When tetragonal BiGdO$_{2}$I$_{2}$ [P4mm] is calculated with r2SCAN+rVV10 shifted to the HSE06 gap, the refractive index perpendicular to the c axis at 589 nm is 2.62 and the c-axis refractive index at 589 nm is 2.42.